Simulation summary

The point defect C_N in Zr2VPdN (space group P4/mmm) (1 of 6 replaced) was studied in DFT (r2SCAN), where its spin polarization around the Fermi energy equals -10.53 %.